DFT results

intermetallic Mg3Au (space group P6_3cm), substitutional copper on the gold site (Cu_Au), 1 in 6 by DFT-LDA (remark: doubtful: it includes the strain energy of another functional's geometry) => substitution energy E_sub 1.63 eV
SC16 GaAs (space group Pa-3), Cu substituting for Ga, 1 in 32 by GGA-PBEsol => substitution energy E_sub 0.95 eV
magnesium zinc selenide MgZn3Se4 (space group P-43m), substitutional phosphorus on the selenium site (P_Se), 1 in 16 by SevenNet-l3i5 (machine-learned potential) => substitution energy E_sub 1.52 eV
rock-salt scandium monoselenide, substitutional germanium on the scandium site (Ge_Sc), 1 in 16 by vdW-DF-cx (remark: doubtful: it includes the strain energy of another functional's geometry) => substitution energy E_sub 3.43 eV
A15 Ti3Ir (space group Pm-3n), substitutional zirconium on the iridium site (Zr_Ir), 1 in 8 by HSE => substitution energy E_sub 3.62 eV
ScRhPtSn (space group I-4m2), Fe substituting for Rh, 1 in 8 by r2SCAN+rVV10 => substitution energy E_sub 2.01 eV
barium gold tin antimonide Ba2Au4Sn3Sb (space group C222), substitutional cesium on the barium site (Cs_Ba), 1 in 6 by GGA-PBEsol => substitution energy E_sub 1.98 eV
CsMg2Zn2As3 (space group P-4m2), Ba substituting for Cs, 1 in 4 by r²SCAN => substitution energy E_sub -0.13 eV
intermetallic YCo2In (space group Pmma), substitutional cadmium on the indium site (Cd_In), 1 in 8 by GGA-PBEsol => substitution energy E_sub 0.26 eV
HfZr3S6Se2 (space group P2/m), substitutional tantalum on the zirconium site (Ta_Zr) (site 3 of 3), 1 in 6 by rVV10 => substitution energy E_sub 1.97 eV
manganese cobalt germanide MnCoGe (space group P6_3/mmc), substitutional ruthenium on the cobalt site (Ru_Co), 1 in 12 by GGA-PBEsol => substitution energy E_sub 0.44 eV
intermetallic HfRh4Zn2Al (space group P4/mmm), substitutional cadmium on the aluminum site (Cd_Al), 1 in 4 by r2SCAN+D3(BJ) => substitution energy E_sub 2.28 eV
γ-Nb4N3 (space group I4/mmm), substitutional sodium on the niobium site (Na_Nb) (5-fold site), 1 in 20 by r²SCAN => substitution energy E_sub 1.27 eV
intermetallic Hf4PdCu (space group Cmmm), substitutional zinc on the copper site (Zn_Cu), 1 in 6 by MS-PBEl (remark: doubtful: it includes the strain energy of another functional's geometry) => substitution energy E_sub -0.15 eV
intermetallic MnFe9CoPt (space group P4mm), substitutional silver on the iron site (Ag_Fe) (site 2 of 6), 1 in 18 by r2SCAN+rVV10 (remark: doubtful: it includes the strain energy of another functional's geometry) => substitution energy E_sub 1.58 eV
Nb5As4 (space group I4/m), Ti substituting for Nb (12-fold site), 1 in 15 by PET-MAD-S 1.6 (machine-learned potential) => substitution energy E_sub -0.29 eV
ScTeS (space group Cmcm), substitutional iodine on the tellurium site (I_Te), 1 in 12 by HSE => substitution energy E_sub 0.07 eV
tetrataenite (NiFe), substitutional rhenium on the nickel site (Re_Ni), 1 in 16 by r2SCAN+rVV10 (remark: doubtful) => substitution energy E_sub 1.47 eV
LuHCl, substitutional fluorine on the hydrogen site (F_H) in a sheet, 1 in 8 by r²SCAN => substitution energy E_sub -3.87 eV
CuAlSSe (space group I2_12_12_1), substitutional tin on the aluminum site (Sn_Al), 1 in 8 by mBEEF (remark: doubtful: it includes the strain energy of another functional's geometry) => substitution energy E_sub 2.85 eV
intermetallic TiTaAl4 (space group I-4m2), substitutional cadmium on the aluminum site (Cd_Al) (next to 8 Al and 4 Ti), 1 in 16 by r²SCAN => substitution energy E_sub 0.87 eV
germanium diselenide (space group C2/m), substitutional chlorine on the selenium site (Cl_Se), 1 in 24 by PET-OMat-S+D3(BJ) (machine-learned potential) => substitution energy E_sub -0.48 eV
tetragonal strontium titanate (space group I4/mcm), substitutional potassium on the strontium site (K_Sr), 1 in 8 by PET-OMat-S (machine-learned potential) => substitution energy E_sub 3.85 eV
iron cobalt germanide Fe6CoGe (space group R-3m), substitutional chromium on the iron site (Cr_Fe) (next to 3 Co, 10 Fe and 1 Ge), 1 in 24 by GGA-PBEsol (remark: doubtful) => substitution energy E_sub 0.53 eV
intermetallic Sc4PdNi3 (space group R-3m), substitutional silver on the palladium site (Ag_Pd), 1 in 4 by r2SCAN+SOC (remark: doubtful: it includes the strain energy of another functional's geometry) => substitution energy E_sub 1.42 eV
hexagonal gallium telluride, substitutional sodium on the tellurium site (Na_Te), 1 in 16 by r2SCAN+D3(BJ) => substitution energy E_sub 1.68 eV
monoclinic double perovskite MgLa2HfO6, substitutional sulfur on the oxygen site (S_O) (site 1 of 3), 1 in 24 by vdW-DF (remark: doubtful: it includes the strain energy of another functional's geometry) => substitution energy E_sub 3.92 eV
stannite-type Cu2HgSnTe4, substitutional calcium on the copper site (Ca_Cu), 1 in 8 by OFR2 (remark: doubtful: it includes the strain energy of another functional's geometry) => substitution energy E_sub -1.95 eV
MoSi2-type Au2Al, substitutional platinum on the aluminum site (Pt_Al), 1 in 9 by GGA-PBEsol => substitution energy E_sub 1.28 eV
TaVPd6 (space group P4/mmm), Zr substituting for Ta, 1 in 4 by HSE => substitution energy E_sub -1.67 eV
intermetallic Ba4AgZn (space group P4/mmm), substitutional magnesium on the zinc site (Mg_Zn), 1 in 4 by r2SCAN+SOC (remark: doubtful: it includes the strain energy of another functional's geometry) => substitution energy E_sub 0.48 eV
gold zinc indium antimonide Au7ZnIn2Sb2 (space group Fmmm), substitutional platinum on the gold site (Pt_Au) (6-fold site), 1 in 14 by r²SCAN => substitution energy E_sub -0.75 eV